Calculated properties

* CW (No. 187), diffusion of interstitial P, resting configuration: P substituting for C, displaced C atom pushed off its site, minimum-diffusivity direction [001]: r²SCAN+rVV10 + harmonic transition-state theory on rescaled r²SCAN geometries and vibrations (remark: not checked against measurements; the small cell strains the interstitial, raising its energy; the small cell strains the saddle, raising its energy; the barrier within one plane is at rougher settings; one saddle of the network is mostly a move of host atoms, with an assumed prefactor; one hop wasn't confirmed by a DFT saddle, so a barrier may be higher; most of the impurity would be trapped at vacancies, so a measured diffusivity would be lower) log10 of the diffusivity in m²/s (100 °C) -67.4, log10 of the diffusivity in m²/s (400 °C) -40.4, log10 of the diffusivity in m²/s (800 °C) -27.9, activation energy of diffusion (Arrhenius slope at 400 °C) 4.48 eV, log10 of the diffusion prefactor D0 in m²/s (400 °C) -6.9
* hydroxylated (111) facet of bixbyite-structured Y₂O₃ with 3.1 bridged OH groups/nm², band of the Si-O stretch of O bonded to Si and two Y (one mode per cell) at the reacting site after the step O-H* + SiMe3(NMe2) → O-SiMe3* + HNMe2, supercell cross-section 1.9 nm²: DFT-PBEsol (remark: the product may have lower forms) mean length of the stretching bonds 1.639 Å
* Al₂Pt (No. 225), rearranged defect that replaces one Al with C: DFT-PBEsol (remark: not checked against measurements) formation energy relative to that of off-center C on Al's site -0.91 eV
* monoclinic O₂Zr, substitutional Cr on the Zr site, charge +1, spin 1/2, about C1 symmetry, nucleus: O with 1 Cr at 1.78 Å and 2 Zr at 2.16 to 2.21 Å, 1.78 Å from the atom with the most spin: DD-PBE0 on HSE06 geometries isotropic ¹⁷O hyperfine coupling a 2.61 MHz, axial ¹⁷O hyperfine coupling b (A∥ = a + 2b) -11.8 MHz, quadrupole coupling eQVzz/h of ¹⁷O -3.86 MHz, net spin on the atom (in its Voronoi cell) 0.020 electrons
* Al(C₂H₅)₃Cl on the Al-terminated (100) surface of NiAl: rev-vdW-DF2 shortest bond from adsorbate C to surface Al 2.08 Å, shortest bond from adsorbate Cl to surface Al 2.44 Å, longest Al-C bond length within the adsorbate 2.26 Å, C-C bond length within the adsorbate 1.53 Å, Al-Cl bond length within the adsorbate 2.32 Å
* InGaZnO₄ in a low-density amorphous state at 5.53 g/cm³, O atom (bonded to 1 In, 1 Ga and 1 Zn; to 2 In, 1 Ga and 1 Zn without the defect; 3.57 Å from the defect) at an O vacancy with one H 2.7 Å away (charge -1; as H on metal; the missing O was bonded to 1 Ga and 2 Zn; the metals nearest to the vacant site are Ga at 1.4 Å, Zn at 1.8 Å, Ga at 2.9 Å, Zn at 3.4 Å and Ga at 3.7 Å): DFT (r2SCAN) (remark: such values missed their lab check; a learned potential made the glass; metals trap two of the electrons, and in HSE06 such forms are almost never as stable as charge +1) quadrupole coupling C_Q of ¹⁷O 3.91 MHz, field-gradient asymmetry η 0.72
* amorphous GeS2, one Cl2 molecule, at one cell's lowest site, centred 2.84 Å from the nearest atom of the undisturbed glass, closest contact Cl to S 2.61 Å: r²SCAN on r²SCAN+rVV10 geometries (remark: not checked against measurements; a learned potential made the glass; for the intact gas, which may also react with the glass) solution energy (from the free gas, negative if bound) -0.03 eV
* a-InGaO (In:Ga = 1:1), O atom (bonded to 2 In and 1 Ga; 3.64 Å from the defect) at interstitial H (charge +1; as a hydroxyl; nearest metals Ga at 2.4 Å, Ga at 2.5 Å, In at 2.6 Å, In at 2.6 Å and In at 2.7 Å): HSE06 on r²SCAN geometries (remark: such values missed their lab check; a learned potential made the glass; the sign means little, as η is near 1) quadrupole coupling C_Q of ¹⁷O 3.98 MHz
* a-InZnO (In:Zn = 5:1), Zn atom (neighbours O at 1.92, 1.96 and 1.99 Å; H at 1.77 Å; nearest metal Zn at 2.80 Å; 1.77 Å from the defect) at an O vacancy holding one H (charge +1; as H on metal; the missing O was bonded to 1 In and 2 Zn; nearest metals Zn at 1.8 Å, Zn at 1.9 Å, In at 2.0 Å, In at 3.2 Å and In at 3.7 Å): HSE06 ΔSCF on r²SCAN geometries (remark: not checked against measurements; a learned potential made the glass; without the cell's charged background, about 0.2 eV higher per unit of positive charge) core-level Zn 2p binding-energy shift (relative to its element's mean in the defect-free film) 0.43 eV
* CoSi₂ (No. 225), V_Co–P complex: DFT (r2SCAN) (remark: not checked against measurements) log10 of the vacancies per host atom needed to trap half of the P (100 °C) -24.7, log10 of the vacancies per host atom needed to trap half of the P (400 °C) -13.6, log10 of the vacancies per host atom needed to trap half of the P (800 °C) -8.5
* Ti2AlC (P63/mmc), MAX-phase structure, in tension along [2-1-10], other stresses relaxed: DFT (r2SCAN) transverse strain (along [0001], at 1% tensile strain) -0.2 %, transverse strain (along [0001], at 2.5% tensile strain) -0.4 %, transverse strain (along [0001], at 5% tensile strain) -0.9 %, transverse strain (along [0001], at 7.5% tensile strain) -1.3 %, transverse strain (along [0001], at 10% tensile strain) -1.7 %, transverse strain (along [0001], at 12.5% tensile strain) -2.1 %
* gaseous SeH(OSiMe3)⁻, doublet, anion of: hydrido(trimethylsiloxo)selenium: ωB97X-D3(BJ) Hirshfeld charge on the Se atom -0.29 e, Hirshfeld charge on the lone H on the central Se 0.00 e, Hirshfeld charge on the trimethylsiloxo ligand -0.71 e, Hirshfeld spin population on the Se atom 0.67, Hirshfeld spin population on the lone H on the central Se 0.01, Hirshfeld spin population on the trimethylsiloxo ligand 0.32
* Mo adatom on the Mo/Si-terminated (110) surface of C11b MoSi₂, surface reconstruction not considered: RPBE (remark: the same calculation in r2SCAN missed its lab check on pure metals' adatoms; its lowest form is Mo on Si's site plus Si adatom; uses lower magnetic states in which it wasn't relaxed; this ideal face wouldn't be stable in equilibrium) migration barrier (along [-110]) 1.79 eV, migration barrier counted from the lowest metastable state on its path (along [-110]) 0.33 eV, migration barrier (across [-110]) 1.67 eV, migration barrier counted from the lowest metastable state on its path (across [-110]) 0.21 eV
* (111) BaF₂ surface, reaction Ba(HCOO)* + F* → Ba vacancy + BaF(HCOO)(g) at a top Ba atom (originally bonded to 7 F), 1.48 nm^2 surface supercell: r²SCAN+rVV10 (remark: not checked against measurements) desorption energy of the etch product 5.53 eV
* fluorinated α-Al₂O₃(0001) with 10.2 F/nm², reaction Al* + 3 F* + iPrOH(g) → Al vacancy + AlF2(OiPr)(g) + HF(g) at a top Al atom (originally bonded to 3 F and 3 O), after surface restructuring, in a cell of 1.37 nm²: rev-vdW-DF2//r²SCAN+rVV10 (remark: r2SCAN+rVV10 missed its lab check on which materials etch; the surface has many rebuilt forms, and lower ones may exist) overall reaction energy per atom removed 4.53 eV
* β-Si₃N₄(0001) surface with 6.0 NH₂ and 6.0 NH groups per nm², etch step (*N)2(*NH)SiF + HF(g) + NH3(g) → (*N)(*NH)SiF2 + *NH + NH3(g) (HF breaking the Si-N back bond (to *N), with NH3 as the proton's relay), 1.50 nm^2 surface supercell: HSE06-D3(BJ)//r²SCAN+rVV10 (remark: r2SCAN+rVV10 missed its lab check on barriers; a higher saddle may lie on the way; the saddle covers only a later part of the step; the saddle covers only part of the step) reverse barrier (from the adsorbed products) 0.22 eV
* a Si dangling bond (backed by two C and one O) near the interface of SiO2 on 3C-SiC(001), 0.8 Å into the 3C-SiC from interface 1, total charge 0, reaction: Si• + H2 → Si-H + H: DFT (r2SCAN) (remark: one path at one site in one model; the reactants have a lower arrangement; the same calculation in HSE06 missed its lab check) forward barrier 0.71 eV
* oxidation of the Ge–Ge bond in the germanium cluster model GeH₂(GeH₃)–GeH₃ by HO₂⁻ in aqueous solution, oxidation in a single elementary step, 1 molar etchant, 6 more waters included explicitly: ωB97M-V/SMD//B3LYP-D4 (remark: this method missed its lab check; the change with temperature is unreliable; probably too high, as this functional overestimates saddles with a long O-O bond; ωB97M-V's barriers for Ge and SiGe are far above those from measured etch rates) Gibbs energy barrier at 80 °C (largest rise from the reactants or any minimum reached first) 133.0 kJ/mol, log10 of the Eyring rate per bond in s⁻¹ (80 °C, 1 mol/L of etchant) -6.8
* non-crystalline GeSe₂, reaction Se-Se + CH3OH → Se-OCH3 + H-Se of one molecule with one Se-Se bond, at one 2.36 Å bond picked for a low transition state, with the attacked Se bonded to 1 Ge and 1 Se, and the leaving Se to 1 Se and 1 Ge at an angle of 101° to the bond: rev-vdW-DF2 on r²SCAN+rVV10 geometries (remark: not checked against measurements; a learned potential made the glass) energy of the molecule beside the bond before it reacts (relative to the free gas and the empty glass) -0.33 eV
* Re (No. 194), free-standing (10-11) slab, 1.05 nm thick,, 10-atomic-layer slab, Re-terminated on both sides with an unrelaxed first interlayer spacing of 0.35 Å: PBEsol on rescaled r²SCAN geometries density of states at the Fermi level 0.865 states/(eV atom)
* amorphous In-Ga-Zn-O (In:Ga:Zn = 1:1:4), Zn atom (bonded to 4 O; 3.92 Å from the defect) at an O vacancy (charge 0; the missing O was bonded to 3 Zn; nearest metals Zn at 1.6 Å, Zn at 1.7 Å, Zn at 2.1 Å, Zn at 3.0 Å and Zn at 3.0 Å): LAK on r²SCAN geometries (remark: such values missed their lab check; a learned potential made the glass) quadrupole coupling C_Q of ⁶⁷Zn -13.1 MHz
* indium vacancy near the interface between Al₂O₃ and As-terminated In₀.₅Ga₀.₅As(001), 2.3 Å deep in In₀.₅Ga₀.₅As at the lower interface 2, As-terminated In₀.₅Ga₀.₅As(001)/Al₂O₃, 4 As neighbours: DFT (r2SCAN) (remark: one site in one model; one charge is only metastable; the defect moves or rebonds away from this site; the same calculation in HSE06 missed its lab check) transition level above valence band of In0.5Ga0.5As (+1/0) 0.60 eV, transition level above valence band of In0.5Ga0.5As (0/-1) 0.67 eV
* gaseous Ge(OEt)3, name: triethoxogermanium: G0W0@ωB97X-D3(BJ)//ωB97X-D3(BJ) (remark: not checked against measurements) binding energy of occupied level 7 (counted from the highest, with levels of like energy grouped) 12.1 eV, binding energy of occupied level 8 (counted from the highest, with levels of like energy grouped) 13.2 eV, binding energy of occupied level 9 (counted from the highest, with levels of like energy grouped) 13.5 eV, binding energy of occupied level 10 (counted from the highest, with levels of like energy grouped) 13.9 eV, binding energy of occupied level 11 (counted from the highest, with levels of like energy grouped) 14.1 eV, binding energy of occupied level 12 (counted from the highest, with levels of like energy grouped) 14.7 eV
* a-GaZnO (Ga:Zn = 1:5), O atom (bonded to 1 Ga and 3 Zn at 1.89 to 2.17 Å), non-defective cell, melt-quench realization 7: LAK on r²SCAN geometries (remark: such values missed their lab check; a learned potential made the glass) quadrupole coupling C_Q of ¹⁷O -2.42 MHz